Simulation summary

Q: What does HSE06 give for a Ti-for-Zr substitution (Ti_{Zr}) in m-zirconium(IV) oxide (charge -1, spin 1/2, about C1 symmetry, nucleus: Zr with 7 O at 2.06 to 2.29 Å, 3.43 Å from the atom with the most spin) (remark: not checked against measurements)?
A: The quadrupolar coupling constant of ⁹¹Zr is -20.5 MHz and the asymmetry parameter of the electric-field-gradient (EFG) tensor is 0.34.

Task: estimate the PBEsol on HSE06 geometries result for the complex formed by a C-for-O substitution and a Ta-for-Hf substitution (C_{O}–Ta_{Hf}) in baddeleyite-type hafnium(IV) oxide (charge -2, spin 1/2, on the O site with 4 Hf at a mean 2.20 Å, about C1 symmetry, nucleus: Ta with 1 C at 2.03 Å and 6 O at 2.08 to 2.28 Å, part of the defect and with the most spin) (remark: transition-metal guests' couplings missed their lab check; much of the isotropic part may be the PAW potential's error; the PAW potential made test molecules' isotropic parts too large; the orbital term is left out, and may be large; the isotropic part lacks core polarization).
Answer: isotropic hyperfine coupling constant of ¹⁸¹Ta -216 MHz

Task: estimate the RPBE//rev-vdW-DF2 result for the reaction Cu(P(CH3)3)(Cp)* → Cu(P(CH3)3)* + (Cp)* on Al/Cu-terminated θ-CuAl2(101) (remark: a bond is so stretched that an adsorbate may be little more than its pieces; the saddle has no imaginary mode on a rigid slab).
Answer: barrier height from the adsorbed reactant to the transition state 0.10 eV

Task: estimate the r2SCAN result for an In atom (bonded to 6 O; 3.27 Å from the defect) at interstitial H (charge +1; as a hydroxyl; nearest metals Ga at 2.4 Å, Ga at 2.5 Å, In at 2.6 Å, Ga at 2.9 Å and In at 3.3 Å) in amorphous In-Ga-O with In:Ga = 1:2 (remark: such values missed their lab check, which had only other elements; a learned potential made the glass; includes a lasting rearrangement of the glass).
Answer: ¹¹⁵In NQCC (C_Q) 195 MHz and EFG tensor asymmetry 0.27

Q: What does r2SCAN give for a Mg-for-Al substitution (Mg_{Al}) in rhodium aluminide [Pm-3m, no. 221] (remark: not checked against measurements)?
A: The Mg impurity formation energy, referenced to bulk Mg and bulk Al is 0.55 eV.

Q: What does r2SCAN give for a Ga atom (bonded to 4 O; 4.00 Å from the defect) at interstitial H (charge -1; as a hydroxyl; nearest metals Ga at 2.4 Å, Zn at 2.5 Å, Zn at 2.5 Å, Zn at 2.7 Å and Zn at 2.7 Å) in amorphous Ga-Zn-O with Ga:Zn = 1:2 (remark: not checked against measurements; a learned potential made the glass; metals trap two of the electrons, and in HSE06 such forms are almost never as stable as charge +1; includes a lasting rearrangement of the glass; without the cell's charged background, about 0.2 eV higher per unit of positive charge; with the core hole its sign may differ)?
A: The initial-state ΔBE(Ga 1s) vs. the Ga mean in the defect-free film is 0.09 eV and the Ga 1s BE shift (initial state only, same atom, defective minus pristine) is 0.28 eV.

Task: estimate the r2SCAN result for the Ti_Co + N_i defect complex in cobalt metal [Fm-3m, no. 225] (108 atoms in the defect-free supercell).
Answer: d(Ti–N) in the lowest-energy structure found 1.93 Å

Task: estimate the ωB97X-D3(BJ) result for the gas-phase conversion of MoCl5 to Mo(SiCl3)Cl4 via silylation by Si2Cl6 with release of SiCl4.
Answer: d(Mo-Cl) for the reacting bond of reactant 1 2.28 Å, Mayer bond order (MBO) of the reactive Mo–Cl bond in the first reactant 1.13, atomic charge of Mo in the first reactant from Hirshfeld population analysis 0.65 e, length of the Si-Si bond of the second reactant that undergoes reaction 2.31 Å, order of the reacting silicon-silicon bond in the second reactant from Mayer analysis 0.90 and q(Si) (Hirshfeld, reacting atom of reactant 2) 0.24 e